Computed values

Q: What does HSE06@PBE give for a neutral vacant fluorine site (3-fold site) in MgF2 in Imma (24-atom simulation cell)?
A: The calculated maximum bandgap in the neighbourhood of the Fermi energy is 6.415 eV, the calculated HOMO-LUMO energy gap ΔEHL is 1.297 eV, the M_tot per cell is 1 μB and the largest on-site spin moment is 0.034 μB.
In experiments on undoped MgF2 (P42/mnm), the optical gap is 11.8 eV (single crystal, approximate one-photon absorption edge).

Task: estimate the hybrid DFT (HSE06) result for wurtzite LiBr in P63mc.
Answer: calculated band gap 6.2 eV
In the lab, LiBr (Fm-3m) shows a band gap of 7.9 eV.